{"compound": "monoclinic zirconia", "space_group": "P21/c", "system": "Al-Ge pair (Al_{Zr}–Ge_{Zr}), charge 0, spin 1/2, about C1 symmetry, nucleus: O with 4 Zr at 2.13 to 2.29 Å, 2.83 Å from the atom with the most spin", "method": "HSE06", "remark": "a lower, rearranged state exists", "spin-up minus spin-down p occupation in the atom's PAW sphere [electrons]": 0.012}
{"compound": "a-In–Ga–Zn–O with cation ratio In:Ga:Zn = 3:1:1", "system": "In atom (with a share of the trapped electrons; neighbours O at 2.17, 2.22, 2.26, 2.29 and 2.34 Å; nearest metal In at 2.86 Å; 1.82 Å from the defect) at an O vacancy with one H 2.8 Å away (charge -1; as H on metal; the missing O was bonded to 3 In; the metals nearest to the vacant site are In at 1.6 Å, In at 1.8 Å, In at 2.3 Å, In at 3.2 Å and Ga at 3.6 Å)", "method": "HSE06 ΔSCF on r2SCAN geometries", "remark": "not checked against measurements; a learned potential made the glass; it may ionize in a larger cell; metals trap two of the electrons, and in HSE06 such forms are almost never as stable as charge +1; without the cell's charged background, about 0.2 eV higher per unit of positive charge", "In 3d core-level shift (CLS) from the mean In binding energy in the pristine film [eV]": -0.41}
{"compound": "vanadium adatom on palladium (111)", "method": "transition-state theory on PBEsol", "remark": "the same calculation in r2SCAN+rVV10 missed its lab check on barriers; functionals disagree on its spin", "site-to-site jump frequency per path along the easiest direction at 25 °C [s⁻¹]": 2e+09, "site-to-site jump frequency per path along the easiest direction at 100 °C [s⁻¹]": 9.6e+09, "site-to-site jump frequency per path along the easiest direction at 250 °C [s⁻¹]": 5.8e+10, "site-to-site jump frequency per path along the easiest direction at 400 °C [s⁻¹]": 1.6e+11}
{"compound": "orthorhombic titanium monosilicide", "space_group": "Pnma", "system": "dissolved Pt, Δμ_i ≤ 0 and vacancy E_f ≥ 0 as the only bounds on the rich limits, no limits from other compounds", "method": "PBEsol on r2SCAN geometries", "remark": "not checked against measurements", "activation energy for interstitial diffusion at equilibrium under Ti-rich conditions, referenced to the most stable site [eV]": 5.75, "activation energy for interstitial diffusion at equilibrium under Si-rich conditions, referenced to the most stable site [eV]": 4.53}
{"compound": "(CH3)2NNH2* dissociation to CH3N(CH2)NH2* + H* on C6H6/Mo(110) with 1.7 C6H6 species/nm²", "system": "lateral cell area: 1.75 nm²", "method": "RPBE//rev-vdW-DF2", "activation energy from the adsorbed reactant [eV]": 0.53}
{"compound": "(0001)-oriented wurtzite Al0.67Sc0.33N between shorted (110)-oriented molybdenum electrodes", "system": "8 cation planes thick, ordered alloy with zigzag chains of the rarer cation, bcc Mo strained to fit the film, abrupt single-domain model, with Al in place of all the outermost cations at its top interface, polarized away from the top interface", "method": "LDA on r2SCAN+rVV10 geometries", "remark": "not checked against measurements", "electron barrier shift ΔΦ_e at the upper interface (nonstoichiometric minus stoichiometric) [eV]": -0.10}
{"compound": "indium phosphide", "system": "C-Cd pair (C_{P}–Cd_{In}), charge -1, spin 1/2, about C3v symmetry, nucleus: In with 1 C at 2.23 Å and 3 P at 2.59 to 2.61 Å, 2.23 Å from the atom with the most spin, mean of 3 alike", "method": "HSE06", "∫(ρ↑ − ρ↓) dV over the atom's Voronoi cell [electrons]": -0.004, "spin-up minus spin-down s occupation in the atom's PAW sphere [electrons]": -0.007, "spin-up minus spin-down p occupation in the atom's PAW sphere [electrons]": -0.008, "d-projected spin magnetization within the atom's PAW sphere [electrons]": 0.016}
{"compound": "one adsorbed Pt atom on a (111)-oriented Au substrate compressed by 1.5% along both in-plane directions", "method": "transition-state theory on r2SCAN+rVV10", "remark": "not checked against measurements", "site-to-site jump frequency per path along the easiest direction at 25 °C [s⁻¹]": 1.7e+10, "site-to-site jump frequency per path along the easiest direction at 100 °C [s⁻¹]": 4.5e+10}
{"compound": "alpha-AlF3", "space_group": "R-3c", "system": "interstitial K", "method": "r²SCAN", "net atomic charge of K from Bader analysis, defect charge state +1 [e]": 0.85}
{"compound": "β-Si3N4(0001) with 6.0 NH2 and 6.0 NH per nm²", "system": "etch step (*N)ZrF3 + HF(g) → *NH + ZrF4(g) (HF breaking the last Zr-N back bond; once the site has reacted with 2 HF; Zr in place of the reacting Si atom; the site also has a dative bond to *NH2), 1.50 nm² cell", "method": "HSE06-D3(BJ)//r2SCAN+rVV10 with a ωB97M-V cluster correction", "remark": "not checked against measurements", "pre-reaction adsorption energy (negative = favorable) [eV]": -0.84}
{"compound": "H2PO4⁻ binding to [Ti(H2O)6]³⁺ in water (giving [Ti(H2PO4)(H2O)5]²⁺ + H2O)", "system": "ligand, in any protonation state: phosphate", "method": "r2SCAN-D4/SMD//B3LYP-D4 with no outer waters", "remark": "the same calculation in ωB97M-V/SMD missed its lab check; the method's mean absolute error on like measurements is 10.1 log units", "log K for binding at 25 °C": 10.6}
{"compound": "monoclinic HfO2", "space_group": "P21/c", "system": "S on O's site next to a vacancy of O, on the O site with 3 Hf neighbours at a mean 2.08 Å and the O site with 3 Hf neighbours at a mean 2.08 Å, net spin 0 μB at charge 0 and 1 μB at charge -1, in a metastable form at charge 0", "method": "DD-r2SCAN", "remark": "one charge is never the lowest (negative U); the host also self-traps holes; such values missed their lab check", "emission linewidth at 0 K for hole capture by the -1 charge state [eV]": 0.47}
{"compound": "bare TiN(100)", "system": "surface N atom (bonded to 5 Ti, and to C of the adsorbate; 0.3 Å below the adsorbate-free surface's top heavy atom) beside reacted CF (split into C (on N and Ti) and F (on Ti)), coverage 0.86 per nm²", "method": "PBEsol ΔSCF on r2SCAN+rVV10 geometries", "remark": "its lab check passed, but had no case like this; other products may be lower", "N 1s binding energy (referenced to the Fermi level, calibrated to one measured line) [eV]": 398.69, "N 1s CLS relative to the substrate component [eV]": 1.26}
{"compound": "tetragonal GeSi3", "space_group": "P-4m2", "system": "substitutional Br impurity at the Ge site, ordered alloy", "method": "DD-RSH-CAM", "remark": "this method missed its lab check", "(1+/0) defect level below the bottom of the conduction band [eV]": 0.14}
{"compound": "α-Al2O3(1-102) (hydroxylated, terminal OH 4.1/nm², bridging OH 4.1/nm²)", "system": "ordered monolayer of the aminosilane C10H17NSi (O-H* + R-SiMe2(NMe2) → O-SiMe2R* + HNMe2, R = phenyl)", "method": "BEEF-vdW on rev-vdW-DF2 geometries", "remark": "not checked against measurements; a small difference, which magnifies errors", "reaction energy per additional molecule as coverage goes from 2.05 to 2.74 nm⁻² (negative if favourable) [eV]": -0.6}
{"compound": "β-gallium oxide", "space_group": "C2/m", "system": "substitutional Ir impurity at the Ga site, ground-state structure at each charge state q", "method": "r²SCAN", "remark": "not checked against measurements", "(1+/0) defect level above the top of the valence band [eV]": 1.65, "pressure coefficient of the (+1/0) transition level relative to the valence band maximum [meV/GPa]": 7, "shift per unit pressure of the (+1/0) trap depth measured from the conduction band edge, E_C − E_T [meV/GPa]": 38, "experiment": "Ga2O3 (C2/m): defect level below the conduction band = 2.25 eV (single crystal, for Ir, deep donor, Ir3+/Ir4+, Ga(II) site, optical threshold, photoinduced IR absorption)"}
{"compound": "Si32P4O74 supercell representing PSG with Si/P = 8", "system": "reaction P-O + CH3OH → P-OCH3 + H-O of one molecule with one P-O bond, one scissile bond (1.58 Å, chosen for a low TS), attacked P center bound to 4 O, leaving-group O to 1 P and 1 Si at 137° to the scissile bond", "method": "r2SCAN+rVV10", "remark": "the glass is a bond-switching model; other bonds change too; the highest of 2 saddles; the H passes by way of another atom; rough, as the saddle's unstable mode wasn't resolved; a higher saddle may lie on the way", "zero-point correction to E_TS, with the free gas and the empty glass as reference [eV]": 0.07}
{"compound": "reaction Ru(C6H6)(chd)* → Ru(cyclo[CH2CHCHCHCHCH])(C6H6)* + H* on Al-terminated RuAl(100) precovered with 14.9 Al per nm²", "system": "1.61 nm² cell, chd: 1,3-cyclohexadiene", "method": "rev-vdW-DF2", "remark": "the barrier may be too high, as the path starts above the reactants' lowest state; the layer is metastable; the barrier may be too low, as DFT didn't follow the whole path", "r(C···H) of the scissile bond in the transition structure [Å]": 1.56, "absolute value of the transition-state imaginary frequency, frozen slab [cm^-1]": 673, "net Bader charge on the adsorbate in the activated complex [e]": -1.16, "zero-point energy correction to the forward activation energy [eV]": -0.14}
{"compound": "(110)-oriented rutile SnO2 with a bare surface", "system": "ligand transfer O* + MoF6 → O-MoF5* + F*, which hands F to a top Sn atom (originally bonded to 5 O), A = 1.29 nm² per surface cell", "method": "RPBE//r2SCAN+rVV10", "remark": "not checked against measurements; a higher saddle may lie on the way; sensitive to the slab's thickness; the saddle may be that of another motion", "activation energy from the adsorbed state [eV]": -0.11, "transition-state energy vs. reactants at infinite separation [eV]": -0.09, "E_b,rev [eV]": 0.62, "E_a,overall (largest rise from any state to a later one) [eV]": 0.01}
{"compound": "beta-silicon carbide", "system": "substitutional Pt impurity at the Si site, 3C polytype, charge -1, spin 3/2, about Td symmetry, nucleus: Si with 4 C at 1.85 to 1.90 Å, 3.1 Å from the atom with the most spin, mean of 12 alike", "method": "HSE06", "remark": "the isotropic part lacks core polarization", "²⁹Si a_iso [MHz]": -0.13, "²⁹Si anisotropic hyperfine parameter b (with A∥ = a + 2b) [MHz]": -0.21}
{"compound": "silicon", "system": "Bi-C pair (Bi_{Si}–C_{Si}), overall spin moment 0 μB when the defect charge is +1, 1 μB when it is 0", "method": "DD-r2SCAN + one-dimensional multiphonon theory with HSE06 coupling", "remark": "from an extrapolated curve; such values missed their lab check badly, and real capture can be far faster", "electron capture cross-section σ_n at 300 K via direct multiphonon emission, defect charge q = +1 before capture [cm²]": 1.3e-14}
{"compound": "clean rutile TiO2(110) slab", "system": "ordered monolayer of the thiol C7H8S (R-SH → RS* + H*, R = benzyl, H* on a surface anion), molecular coverage 2.61 nm⁻², 1 per periodic cell", "method": "rev-vdW-DF2", "remark": "this kind of calculation missed its lab check; sensitive to the slab's thickness; such tilts were far too large", "chain tilt angle from the surface normal [°]": 59}
{"compound": "unmodified tungsten (110)", "system": "ordered monolayer of the phosphonic acid C11H26NO3P (R-PO(OH)2 → RPO3H* + ½ H2, R = 11-aminoundecyl), molecular coverage 3.54 nm⁻², 1 per periodic cell", "method": "optB88-vdW on rev-vdW-DF2 geometries", "remark": "this kind of calculation missed its lab check; such changes were mostly too negative; noisy by about 0.05 eV", "change in work function after coating (Δφ) [eV]": -2.62}
{"compound": "Cu(100) (clean surface)", "system": "C atom (bonded to H and 2 C, and to Cu of the surface; one of 5 alike) of intact adsorbed aniline, adsorption density 0.99 nm⁻²", "method": "r2SCAN on r2SCAN+rVV10 geometries", "ground-state Bader charge of C [e]": -0.13, "net Bader charge of the core-ionized carbon atom, core-hole charge included [e]": -1.25, "gain in QTAIM electron population of the adsorbate due to the core hole (exaggerates the charge transfer)": 0.85, "highest minus lowest initial-state C 1s core-level shift (CLS) among like atoms [eV]": 0.17}
{"compound": "Co-decorated Σ5 (310)[001] symmetric tilt GB in face-centred cubic Ir", "system": "boundary loaded with 1.07 solute atoms per nm²", "method": "RPBE", "remark": "the same calculation in r2SCAN missed its lab check; the solute's site lies off the boundary plane", "minimum segregation energy over all sites, relative to the most stable bulk Ir site (negative if bound) [eV]": -0.08}
{"compound": "Ni(CO)4 on Si-terminated NiSi2(111) with 5.2 H atoms per nm² preadsorbed", "system": "lateral cell area: 1.15 nm²", "method": "rev-vdW-DF2", "remark": "an adsorbed state may be short-lived", "d(Ni–C) in the adsorbate [Å]": 1.81, "d(C–O) in the adsorbate [Å]": 1.15}
{"compound": "amorphous HfO2 on single-layer WS2", "system": "S vacancy (charge -1; spin moment 1 μB; 1.5 Å into the monolayer WS2 from the interface; nearest its centre are W at 2.3 Å, W at 2.4 Å and W at 2.5 Å) in a stack", "method": "PBEsol on HSE06+D3(BJ) geometries", "remark": "atoms' shifts narrowly missed their lab check; one small model of the interface", "initial-state S 2p BE shift due to the defect for the atom with the higher of 2 distinct values 3.2 Å from its center [eV]": -0.35, "defect-induced initial-state O 1s core-level shift for one atom 3.3 Å from the defect center [eV]": -0.09, "defect-induced initial-state O 1s core-level shift for one atom 3.7 Å from the defect center [eV]": -0.08, "defect-induced initial-state W 4f core-level shift for one atom 3.9 Å from the defect center [eV]": -0.30, "defect-induced W 4f BE shift without final-state effects (mean of 2 atoms 4.0 Å from the defect center) [eV]": -0.29, "defect-induced initial-state Hf 4f core-level shift for one atom 4.0 Å from the defect center [eV]": -0.07}
{"compound": "single layer SnSiTe2 of SnS type (upper: Si and Te, lower: Sn and Te)", "system": "paraelectric reference structure, lattice constants of the ferroelectric phase", "method": "HSE06 on r2SCAN+rVV10 geometries", "remark": "not checked against measurements", "energy difference ΔE relative to the polar phase [meV per 4-atom cell]": 269.83}
{"compound": "gaseous BCl3(NMe3)", "system": "name: trichloro(trimethylamine)boron", "method": "CCSD(T)//ωB97X-D3(BJ)", "remark": "not checked against measurements", "first vertical ionization energy [eV]": 10.28, "IE_ad (cation made up of loosely associated fragments) [eV]": 8.99}
{"compound": "substitutional carbon (C_O) with additional hydrogen near the a-HfO2/a-InGa3Zn2O8 heterointerface", "system": "depth in a-InGa3Zn2O8 = 1.9 Å, relative to interface 1", "method": "HSE06", "remark": "one site in one model; includes a wider rearrangement of the stack; an unsure charge correction; the passivant doesn't stay bonded at the defect; its depth differs with its charge; not checked against measurements", "E_B, positive when bound, relative to interstitial H 4.9 Å deep in amorphous InGa3Zn2O8, E_F = E_CBM of amorphous InGa3Zn2O8 [eV]": -0.39}
{"compound": "amorphous phase of MgSiO3", "system": "reaction Mg-O + NH3 → Mg-NH2 + H-O of one molecule with one Mg-O bond, site: 1.96 Å Mg–O bond (typical), attacked Mg CN 4 (O), leaving O with 1 Si and 3 Mg neighbours at 90°, 95° and 156° to the bond, transition state", "method": "r2SCAN+rVV10", "remark": "a learned potential made the glass; other bonds change too; the attacked bond doesn't fully break", "imaginary frequency (rest of the glass fixed) [cm^-1]": 636, "distance of the departing oxygen atom from the attacked magnesium atom [Å]": 2.60, "d(Mg–N) between the attacked atom and the N from the molecule [Å]": 2.17, "distance d(N–H) between the molecule's N and the H being transferred [Å]": 2.06, "r(leaving O···transferred H) [Å]": 0.98}
{"compound": "amorphous Si2N2O surface carrying 1.7 NH2, 3.4 OH and 3.4 NH per nm², with 5.1 HCl per nm² adsorbed", "system": "removal of one surface atom as H2O(g), A = 1.18 nm² per surface cell", "method": "RPBE//r2SCAN+rVV10", "remark": "not checked against measurements; a rebuilt layer, which a real surface needn't reach; an upper bound; one patch of a glass that a learned potential made; the starting surface has a lower form", "minimum removal energy over the sites sampled, any ligands coming from the surface [eV]": 1.57}